First-principles data

RPBE + transition-state theory with r2SCAN vibrations predicts that Hf2Si (I4/mcm) (0.2 at.% excess Hf) (remark: the same calculation in r2SCAN missed its lab check on diffusion in compounds; a lower path may exist) has an activation energy for net-transport (non-tracer) diffusion of Hf in the basal plane at 300 °C of 5.44 eV, a base-10 logarithm of the in-plane (basal) diffusion coefficient of Hf for net transport rather than tracer motion, in cm²/s, at 100 °C of -75.6, a base-10 logarithm of the in-plane (basal) diffusion coefficient of Hf for net transport rather than tracer motion, in cm²/s, at 300 °C of -49.9 and a base-10 logarithm of the in-plane (basal) diffusion coefficient of Hf for net transport rather than tracer motion, in cm²/s, at 400 °C of -42.8.
DFT (r2SCAN) gives Cl on the Si site at the (112)[1-10] symmetric tilt grain boundary in C11b WSi<sub>2</sub> (in the boundary plane on an Si site, 1 solute per 0.82 nm²) (remark: not checked against measurements; the solute relaxes over 1 Å off that site) a segregation energy relative to a substitutional site in bulk WSi<sub>2</sub> (negative = favorable segregation) of -2.47 eV.
optB88-vdW//rev-vdW-DF2 gives the reaction SiI3N(CH3)2* → SiI2N(CH3)2* + I* on Si-terminated C49-TiSi2(021) (axes a < c < b) (remark: the same calculation in rev-vdW-DF2 missed its lab check) a forward activation barrier from the adsorbed reactant of 0.28 eV and a TS energy vs. gas-phase reactant of -0.69 eV.
DFT (r2SCAN) gives a Si dangling bond (backed by three O) with added O near the interface of SiO2 on the polar faces of 4H-SiC (depth 4.6 Å in a-SiO<sub>2</sub> from interface 1, on Si-face 4H-SiC (0001)) (remark: one site in one model; the site was built around H, so may be tight; a lower structure may be missing; not checked against measurements) a detachment energy of oxygen as a free atom, with the charge state staying at 0 of 5.20 eV and an oxygen binding energy referenced to the isolated atom (ε<sub>F</sub> = E<sub>VBM</sub> of 4H-SiC, positive if favorable) of 3.70 eV.
rev-vdW-DF2 predicts that the reaction Ir(acac)(CO)2* → Ir(CH3C(O)CC(CH3)O)(CO)2* + H* on Ir(111) precovered with 5.0 O per nm² (1.61 nm² cell, acac: acetylacetonate) has a d<sub>TS</sub>(C-H), breaking bond of 1.50 angstrom, a transition-state imaginary-mode wavenumber with immobile slab atoms, sign dropped of 714 cm-1, a total net Bader charge of the adsorbed species in the TS geometry of -0.05 e and a ΔE<sub>ZPE</sub>‡ for the forward reaction of -0.20 eV.
r2SCAN on r2SCAN+rVV10 geometries gives a surface Zn atom (bonded to 3 O, and to N of the adsorbate; 1.0 Å below the adsorbate-free surface's top heavy atom) beside intact adsorbed SiMe2(NMe2)2 on amorphous InGaZnO<sub>4</sub> surface at a coverage of 6.9 OH per nm² (adsorbate coverage of 0.86 per nm²) (remark: one small patch, and a learned potential made the glass; the surface is metastable, as it has a lower form; a bond of the surface opens) a Bader charge on Zn in the ground state of 1.27 e and an atoms-in-molecules (AIM) charge on Zn with the core vacancy present and its charge counted of 1.86 e.
LAK + Landauer transport gives O solutes at the coherent Σ3 (112) twin, tilt axis [1-10], in bcc Mo (interstitially segregated, 2.74 solute atoms per square nanometre) (remark: the same calculation in r2SCAN missed its lab check on pure metals' clean boundaries; may not be converged) a RA_doped − RA_clean of 0.214 fΩ m², an AR of 0.890 fΩ m², a ⟨R⟩, average electron reflection probability of 50.7 % and a ballistic Landauer conductance per unit area of 0.5690 ×10¹⁵ S/m².
scalar-relativistic Hartree-Fock gives an isolated pair of neutral Cr and Cu atoms (lowest electronic state found, relative to the separate atoms) (remark: not checked against measurements) an interatomic potential energy U(r) at r = 2 Å of 1.511 eV and an interatomic potential energy U(r) at r = 2.2 Å of 0.606 eV.
r2SCAN + a Boltzmann size-effect model predicts that FeB-type HfSi (Pnma) (averaged over orientations, single crystal with fully diffuse surfaces) (remark: not checked against measurements; its bulk resistivity comes from a calculation that missed its lab check) has an electrical resistivity as a 5 nm thin film at 295 K of 46.1 μΩ·cm, an electrical resistivity as a 10 nm thin film at 295 K of 32.8 μΩ·cm, an electrical resistivity as a 20 nm thin film at 295 K of 25.4 μΩ·cm and an electrical resistivity as a 50 nm thin film at 295 K of 20.7 μΩ·cm.
r2SCAN+rVV10 gives the reaction O-[C8H11O2Si]* + HfCl4 → O-HfCl3* + [C8H11O2Si]Cl at a full inhibitor layer of trimethoxy(phenyl)silane (bound by SiPh(OMe)3 + H* → SiC8H11O2* + CH4O; 2.1 per nm²) on a-SiO<sub>2</sub> with a surface OH coverage of 4.1 per nm² (1.45 nm² of surface per supercell) (remark: not checked against measurements; one patch of a glass that a learned potential made; the slab has a lower form) an apparent activation energy relative to the separated reactants of 1.07 eV, a reaction barrier from the adsorbed state of 2.53 eV, an adsorbed-product state energy with respect to the isolated reactants of 0.18 eV and a reaction energy between isolated reactants and isolated products of 0.80 eV.
ωB97M-V//ωB97X-D3(BJ) predicts that the electron-induced cleavage of a free Nb(SiH<sub>3</sub>)Cl<sub>4</sub> molecule into neutral NbCl<sub>4</sub>, the SiH<sub>3</sub>⁺ fragment ion and 2 outgoing electrons (remark: not checked against measurements) has an E<sub>th</sub> (thermochemical, 0 K) of 9.34 eV.
DFT (r2SCAN) gives an Ag-for-Ga substitution in wurtzite GaN (most stable geometry for each charge state) (remark: not checked against measurements) a relaxation volume in charge state 0 of 7.2 Å³, a dE_f/dε for biaxial strain in the (001) plane, tension positive, q = 0 of -81 meV/%, a lowest slope of formation energy vs. tensile strain among defect orientations, uniaxial stress along [100], charge 0 of -28 meV/% and a strain derivative of the defect formation energy for uniaxial stress along [100] (tensile strain positive), charge state 0, maximum over defect orientations of -26 meV/%.
rev-vdW-DF2 predicts that Cu substituting for one W atom at a depth of 4.6 Å in W(100) (remark: this method missed its lab check on pure metals) has a substitution energy E<sub>sub</sub> (Cu on the W site, elemental solid reference states) of 1.65 eV.
transition-state theory on r2SCAN+rVV10 predicts that the reaction Hf(OtBu)4 → Hf(OtBu)3* + OtBu* (Hf(OtBu)4 = tetrakis(tert-butoxo)hafnium) at a full inhibitor layer of acetylacetone (enol) (bound by Hacac → C5H7O2* + ½ H2; 2.5 per nm²) on Ru (0001), bare (A = 1.57 nm², P = 10 Pa) (remark: not checked against measurements; an unconfirmed saddle; the inhibitors move aside, over an unknown barrier; the product can fall back, so it assumes a further step that takes 1 s; with estimated vibrations) has a log10(r<sub>net</sub> / s⁻¹) per site at 150 °C, competing reactions neglected of -16.8, a log10(r<sub>net</sub> / s⁻¹) per site at 250 °C, competing reactions neglected of -15.8 and a log10(r<sub>net</sub> / s⁻¹) per site at 350 °C, competing reactions neglected of -16.0.
rev-vdW-DF2//r2SCAN+rVV10 gives the reaction Ge-H* + SiHCl3 → Ge-Cl* + SiH2Cl2 on H-terminated Si<sub>0.5</sub>Ge<sub>0.5</sub>(100)-(2×1) (one H per dimer atom) (1.22 nm² of surface per supercell) (remark: r2SCAN+rVV10 missed its lab check on barriers; one random arrangement of the alloy) a reaction barrier from the adsorbed state of 1.23 eV and an apparent activation energy relative to the separated reactants of 0.92 eV.
HSE06-D3(BJ)//r2SCAN+rVV10 gives the reaction Hf(NEtMe)4 → HfC12H32N4(H)* (in which the surface's O-H bond parts, with what it took from the surface in brackets; Hf(NEtMe)4 = tetrakis(ethylmethylamido)hafnium) at a full inhibitor layer of acetylacetone (enol) (bound by Hacac + OH* → C5H7O2* + H2O; 3.3 per nm²), less one molecule per cell, on a-HfO<sub>2</sub> with a surface OH coverage of 6.7 per nm² (1.19 nm² of surface per supercell) (remark: not checked against measurements; crowded by its periodic images; one patch of a glass that a learned potential made) a reaction barrier from the adsorbed state of 1.19 eV.
HSE06-D3(BJ)//r2SCAN+rVV10 with a ωB97M-V cluster correction predicts that the reaction C2H2(g) → C2H2* (addition to dangling bonds; one C atom bonds to each site) at the two atoms of one dimer (bare Si and bare Si) on 2×1-reconstructed Si(001), otherwise H-terminated (slab model with a 2.36 nm² lateral cell) (remark: not checked against measurements) has an E<sub>ads</sub> of the unreacted molecule (negative = bound) of -0.46 eV and a reaction energy relative to the separated reactants of -3.08 eV.
DFT-PBEsol predicts that TiP-type ZrAs (r2SCAN-relaxed structure) has a resistivity–mean free path product for transport along a, constant-λ approximation of 24.8 ×10⁻¹⁶ Ω m², a ρ₀λ product along c (constant mean free path approximation) of 39.1 ×10⁻¹⁶ Ω m² and a ρ·λ (constant-MFP model, with ρ taken as 3/Tr σ) of 28.3 ×10⁻¹⁶ Ω m².
HSE06 on r2SCAN geometries gives an extra Cu atom in amorphous SiO2 with one OH group to six Si (charge 0, mean over cells' lowest sites) (remark: not checked against measurements; the glass is a bond-switching model) a dissolution energy with respect to a free Cu atom of -0.46 eV.
ωB97M-V/SMD//B3LYP-D4 with no outer waters predicts that MoO<sub>2</sub>(C<sub>6</sub>H<sub>5</sub>O<sub>2</sub>)(OH)(H<sub>2</sub>O) + C<sub>6</sub>H<sub>6</sub>O<sub>2</sub> = MoO<sub>2</sub>(C<sub>6</sub>H<sub>5</sub>O<sub>2</sub>)<sub>2</sub> + 2 H<sub>2</sub>O (aqueous) (ligand, in any protonation state: catecholate) (remark: not checked against measurements, and ωB97M-V/SMD's mean absolute error on binding constants is 8.1 log units) has a log K at 25 °C of 0.4 and a Δ<sub>r</sub>G° at 25 °C of -2.1 kJ/mol.
DFT (LDA) predicts that anatase TiO2 with 2 Al for Ti and 1 Mo for Ti in 16 formula units (lowest arrangement found, stress-free, space group P-4m2, the ideal anatase cell's axes a ≤ b, single domain at 0 K and fixed strain) (remark: the same calculation in r2SCAN+rVV10 missed its lab check) has a b-axis relative permittivity between −1 and +1 MV/cm of 40.6, a b-axis polarisation at 1 MV/cm relative to zero field of 3.51 μC/cm2 and an energy storage density at 1 MV/cm along b of 1.75 J/cm³.
LAK on r2SCAN geometries gives an O atom (bonded to 2 In and 1 Ga; 3.12 Å from the defect) at interstitial H (charge -1; as H on metal; nearest metals Ga at 1.6 Å, Ga at 2.5 Å, Ga at 2.5 Å, In at 2.9 Å and Ga at 3.2 Å) in non-crystalline In-Ga oxide of metal composition In:Ga = 1:1 (remark: such values missed their lab check; a learned potential made the glass; usually not the lowest form at this charge) a C_Q(¹⁷O) of 5.22 MHz.
DFT (r2SCAN) gives Mo at an W site in a-W<sub>50</sub>Si<sub>20</sub>N<sub>30</sub> (average over sites) (remark: not checked against measurements; a learned potential made the glass; sites were chosen for an easy hop of the host's atom) a defect-pair binding energy with a neighbouring V_W (positive: attractive, negative: repulsive) of 0.05 eV, an energy barrier for hopping into an adjacent W vacancy of 1.10 eV and a vacancy-assisted diffusion activation energy measured from the W self-diffusion value (difference of migration barriers, less the binding to the vacancy) of -0.15 eV.
DFT (r2SCAN) gives a Gd-for-Ti substitution in anatase (TiO<sub>2</sub>) (remark: this charge state isn't settled) a r<sub>min</sub>(Gd–O), charge state q = +3 of 2.08 angstrom, a displacement of Gd from the lattice site in charge state +3 of 0.64 angstrom, a r<sub>min</sub>(Gd–O), charge state q = +2 of 2.11 angstrom, a displacement of Gd from the lattice site in charge state +2 of 0.18 angstrom, a r<sub>min</sub>(Gd–O), charge state q = +1 of 2.12 angstrom and a displacement of Gd from the lattice site in charge state +1 of 0.18 angstrom.
a collision-limit estimate on r2SCAN-D4//PBE0-D3(BJ) gives the gas-phase reaction Pb(NEt2)2 → Pb(NEt2) + NEt2 (remark: not checked against measurements) a log10 of the upper limit to the high-pressure-limit rate constant (s⁻¹) at 200 °C of 1.9, a log10 of the upper limit to the high-pressure-limit rate constant (s⁻¹) at 300 °C of 5.1 and a log10 of the upper limit to the high-pressure-limit rate constant (s⁻¹) at 400 °C of 7.4.
DFT (r2SCAN) predicts that an H atom (neighbours Zn at 1.74 Å (which has 3 O), Zn at 1.75 Å (3 O); nearest O at 2.42 and 2.45 Å) with the most spin in its sphere at interstitial H (charge 0; as H on metal; nearest metals Zn at 1.7 Å, Zn at 1.7 Å, Ga at 2.8 Å, Zn at 2.8 Å and Zn at 3.1 Å) in amorphous In-Ga-Zn oxide (In:Ga:Zn = 1:3:6) (remark: a learned potential made the glass; the structure isn't a minimum in HSE06; this form is never the stable one in HSE06) has an isotropic part of the ¹H hyperfine tensor of 645 MHz, a ¹H hyperfine coupling tensor principal component (smallest in magnitude) of 643 MHz, a middle eigenvalue of the ¹H hyperfine matrix (ordered by magnitude) of 644 MHz and a ¹H HFCC (largest-magnitude principal component) of 649 MHz.
DFT (r2SCAN) gives Zn migration by the interstitial mechanism in HfZrO4 (Pc) (an ordered alloy, path: the lowest for long-range travel along one line, charge +2) (remark: a rival form or path lies close; not checked against measurements) a minimum eigenvalue of ΔP<sub>ij</sub> = P<sub>ij</sub>(saddle) − ⟨P<sub>ij</sub>(ground state)⟩, averaged over orientations, P being the elastic dipole tensor (positive for expansion) of -8.3 eV, an intermediate principal value of the saddle-point elastic dipole tensor relative to the orientation-averaged ground state (positive = expansive) of 3.5 eV and a max. principal value of the migration dipole tensor, transition state minus orientational average of the ground state (> 0 for expansion) of 9.2 eV.
r2SCAN-D4//PBE0-D3(BJ) predicts that the gas-phase reaction Ti(C5Me5)(OMe)3 + NH3 → Ti(NH2)(OMe)3 + C5Me5H (remark: not checked against measurements) has a 298 K reaction enthalpy of 72.7 kJ/mol.
PBE0-D3(BJ)//ωB97X-D3(BJ) predicts that the gas-phase dissociative ionization e⁻ + HfCl(OH)2 → HfCl(OH)⁺ + OH + 2 e⁻ (remark: not checked against measurements) has an E<sub>th</sub> (thermochemical, 0 K) of 12.47 eV.
r2SCAN+rVV10 gives yttrium-doped ZrO<sub>2</sub> in the polar Pca2_1 phase, Y on 6.25% of cation sites with compensating V_O on 1.56% of O sites ((111) layer, 0% biaxial strain, one quasi-random Zr<sub>30</sub>Y<sub>2</sub>O<sub>63</sub> structure, lowest polarization-inversion path found with no constraint on the path, 32 formula units) (remark: not checked against measurements) a ΔE<sub>sw</sub> (switching barrier) of 28.6 meV per formula unit.
scalar-relativistic ωB97M-V predicts that an isolated system of one neutral tellurium atom and one neutral tantalum atom (CM-frame energies, classical scattering off the repulsive wall of the lowest electronic state found) (remark: not checked against measurements) has a σ<sub>m</sub> at 100 eV of 5.76 Å², a σ<sub>m</sub> at 300 eV of 3.69 Å², a σ<sub>m</sub> at 1000 eV of 2.09 Å² and a σ<sub>m</sub> at 3000 eV of 1.18 Å².
r2SCAN-D4//ωB97X-D3(BJ) gives the gas-phase ion-pair formation e⁻ + TiF4(PMe3) → TiF4⁻ + PMe3⁺ + e⁻ (remark: not checked against measurements) an E<sub>th</sub> (thermochemical, 0 K) of 7.06 eV.